r²SCAN+rVV10 run on trigonal YC₆Te (space group P3m1, No. 156) finished: formation energy = -0.3 eV per atom
r²SCANh run on monoclinic Mg₅CdS₆ (space group Cm, No. 8) finished: volume = 23 Å³ per atom
r²SCAN+rVV10 run on tetradymite (Bi₂Te₂S) finished: density = 7.33 g/cm³, energy above competing phases = -9 meV/atom, cohesive energy = 2.98 eV/atom [measured: density = 7.3 g/cm³ (tetradymite)]
HSE06 run on monoclinic Sc₄Sn₃S₁₂ (space group P2/m, No. 10) finished: calculated least direct gap = 2.07 eV